Simulation summary

[DFT-PBEsol] Ga5As3Sb2 (Cm, #8), biaxial ε∥ = -3.6%, (001) plane (remark: doubtful: the gap is so narrow that the bands may be crossed or inverted): computed energy band gap = 0.1 eV; vs observed: GaAs0.6Sb0.4 (alloy, F-43m): band gap = 0.95 eV (298 K, E0 transition; flash-evaporated films and bulk samples, optical measurement)
[DFT-PBE] YNbN2S (P-6m2, #187), uniaxial [0001] strain of -0.5%: computed energy band gap = 0.2 eV